DFT results

At the OFR2 level, CsMg4PAs2 (P4/mmm) (remark: doubtful) shows a conduction-band effective mass of 0.36 m0.
At the LDA level, ErLi2Au3 (P4/mmm) (on the lattice of LaLi2Au3) shows an average DOS within approximately ±0.2 eV of the Fermi level of 2.846 states/eV per atom, a spin polarization P close to the Fermi level of -89.93 % and a maximum local spin moment of 2.381 μ_B.
At the BEEF-vdW level, Ga2InAgLa (Imm2, no. 44) shows an average DOS within approximately ±0.2 eV of the Fermi level of 0.328 states/eV per atom.
According to MACE-MPA-0 (machine-learned potential), GaAlBe2Si2P6 (P1, no. 1) has a G_Hill of 47.71 GPa, a Hill-averaged Young's modulus of 120.3 GPa, a Poisson's ratio ν_H in the Hill approximation of 0.260, a speed of sound (longitudinal, polycrystalline) of 7.347 km/s, a transverse elastic wave velocity in the polycrystal of 4.182 km/s and a θ_D from elastic constants of 527.1 K.